Computed values

Q: What does DFT (r2SCAN) give for rhombohedral ordered Ga0.375Al0.625Sb0.875As0.125 (R3m, rhombohedral)?
A: The mean electron effective mass is 0.08 m_e.

Q: What does HSE06+D3 give for C14H4Br10 (P-1) (at 3 GPa)?
A: The mean electron effective mass is 0.61 m_e.

Q: What does DFT (PBEsol) give for orthorhombic Ga2BPAs2 (Imm2, orthorhombic) (+1% biaxial strain in the (001) plane) (remark: doubtful: the gap is so narrow that the bands may be inverted)?
A: The mean electron effective mass is 0.32 m_e.

Q: What does DFT (PBEsol) give for rhombohedral ordered PbZnS0.5Te1.5 (R3m, rhombohedral)?
A: The mean electron effective mass is 0.39 m_e.